First-principles data

At the HSE12s level, MnFe2Ni (space group P4/mmm) (+1.6% biaxial strain in the (001) plane, other dimensions held) shows an electronic density of states near the Fermi level (within about 0.2 eV) of 0.356 states/eV per atom, a spin polarization near the Fermi level of -50.60 % and a highest spin magnetic moment among all atomic sites of 3.682 μB.
At the PBEsol level, ZrIr2Pd (space group P4/mmm) shows an electronic density of states near the Fermi level (within about 0.2 eV) of 0.644 states/eV per atom, a ⟨vF⟩ of 4.835 10⁵ m/s, a Hill shear modulus of 140.3 GPa, a polycrystalline Young's modulus (Hill) of 357.3 GPa, an elastic constant C11 of 407.9 GPa and an elastic constant C12 of 179.6 GPa.
At the PBEsol level, AgS2Te (space group No. 31) (at 4 GPa) shows an electronic density of states near the Fermi level (within about 0.2 eV) of 0.269 states/eV per atom.
According to MGGAC, Zr2InN (space group P63/mmc) (+1% uniaxial strain along [0001], other dimensions held) has an electronic density of states near the Fermi level (within about 0.2 eV) of 0.402 states/eV per atom.
According to r²SCAN+rVV10, NiV7 (space group No. 139) has an electronic density of states near the Fermi level (within about 0.2 eV) of 0.910 states/eV per atom.
At the HSE06 level, Nb3Cr2Mo3 (space group Immm) (on the lattice of Nb3W2Mo3) shows an electronic density of states near the Fermi level (within about 0.2 eV) of 0.452 states/eV per atom.
According to r2SCAN, GaIn4Ti5 (space group No. 123) (+3% uniaxial strain along [110]) has an electronic density of states near the Fermi level (within about 0.2 eV) of 0.736 states/eV per atom, a strain energy Es of 5.927 meV/atom and an axial stress under uniaxial loading (tensile positive) of 3.662 GPa.
According to r2SCAN, F2MnO2Zn (space group No. 65) has an electronic density of states near the Fermi level (within about 0.2 eV) of 0.421 states/eV per atom, a spin polarization near the Fermi level of 92.53 % and a highest spin magnetic moment among all atomic sites of 2.886 μB.